[rev-vdW-DF2] CH₂CHCHCH₂* dissociation to CH₂CHCHCH* + H* at the (101̄5) surface of ruthenium (remark: this method missed its lab check): activation barrier from the adsorbed reactant = 0.91 eV, energy of the transition state relative to the gas-phase reactant = -2.26 eV
[r2SCAN+rVV10//rev-vdW-DF2] SiF₃CH₃(ads) → SiF₂CH₃(ads) + F(ads) on Ni-terminated δ-Ni₂Si(100) (axes b < a < c) (remark: the same calculation in rev-vdW-DF2 missed its lab check; the saddle is mainly another motion than the bond's breaking): activation barrier from the adsorbed reactant = 1.15 eV, energy of the transition state relative to the gas-phase reactant = 0.54 eV
[optB88-vdW//rev-vdW-DF2] the reaction CH3C(CH)NC(CH3)(O)NC(CH2)CH2* → CH3C(CH)NC(CH3)O* + CH2C(CH2)N* on Cu(111) (remark: the same calculation in rev-vdW-DF2 missed its lab check): activation barrier from the adsorbed reactant = 0.32 eV
[optB88-vdW//rev-vdW-DF2] CH₃CC(ads) → CH₂CC(ads) + H(ads) on Si-terminated NbSi₂(101̄2) (remark: the same calculation in rev-vdW-DF2 missed its lab check): activation barrier from the adsorbed reactant = 1.24 eV
[RPBE//rev-vdW-DF2] reaction Al(N(CH3)2)2Cl* → Al(N(CH3)2)Cl* + N(CH3)2* on Al-terminated θ-CuAl2(001): activation barrier from the adsorbed reactant = 0.47 eV, energy of the transition state relative to the gas-phase reactant = -0.86 eV
[r2SCAN+rVV10//rev-vdW-DF2] CH₂C* → CH₂* + C* on Mo(110) (remark: the same calculation in rev-vdW-DF2 missed its lab check): activation barrier from the adsorbed reactant = 1.17 eV
[RPBE//rev-vdW-DF2] the reaction SiF3* → SiF2* + F* on Rh(111): activation barrier from the adsorbed reactant = 1.49 eV
[RPBE//rev-vdW-DF2] surface reaction SiCl₃CH₃_ads → CH₃_ads + SiCl₃_ads on C54 TiSi₂(111), Si termination (remark: the reactant is unbound in this method, so this means little): activation barrier from the adsorbed reactant = 2.37 eV